Within r²SCAN, migration of Al atoms through the bulk rhodium lattice (remark: this method missed its lab check) is found to have a migration energy of the Al–vacancy pair on Rh sites of 1.70 eV.